Calculated properties

ScHf$_{2}$Si$_{2}$ (P4/mbm) by DFT (LDA) -> calculated band gap 0.00 eV